Computed values

Compound & Space group & Functional & Enthalpy of formation [eV/atom] & experimental value \\
\hline
LiCu2Mn6Te9 & Pmmn & DFT (r2SCAN) & -0.46 & - \\
Sn$_2$MgAs$_2$ & R$\bar{3}$m & vdW-DF-cx & -0.25 & - \\
Al$_2$Cs$_4$O$_5$ & Pnma & DFT (r2SCAN) & -2.31 & - \\
Ga$_2$Ca$_5$Sb$_6$ & Pbam & DFT (r2SCAN) & -0.92 & - \\
Sn$_2$AgLiSi$_3$As$_6$ & I222 & r2SCAN+rVV10 & -0.16 & - \\
SnAuCa & F$\bar{4}$3m & DFT (r2SCAN) & -0.71 & - \\
SrBeSbF & P4/nmm & DFT (r2SCAN) & -1.89 & - \\
ZnW$_2$Ti$_3$ & P4/mmm & DFT (r2SCAN) & -0.04 & - \\
Zn$_3$Ag$_6$PdRhRu$_4$Ge$_2$Si & P4mm & DFT-PBEsol & -0.24 & - \\
BiSiTe$_3$ & R$\bar{3}$ & r2SCAN+rVV10 & -0.22 & - \\
Sr2PtIn2As3 & P-6m2 & r2SCAN+rVV10 & -0.91 & - \\
Zr$_4$Hf$_3$Sc$_8$ZnN$_{16}$ & R3m & DFT (r2SCAN) & -1.99 & - \\
BiLa$_2$ & I4/mmm & r2SCAN+rVV10 & -0.93 & - \\
Ti$_2$AlLiO$_6$ & R3 & DFT (r2SCAN) & -3.17 & - \\
AgAsSe$_2$ & R$\bar{3}$ & r2SCAN+rVV10 & -0.14 & AgAsSe2 (phase not stated): formation enthalpy = -54.4 kJ/mol (298 K, EMF) \\
Ag4Bi2O5 & Pmm2 & DFT (r2SCAN) & -0.55 & - \\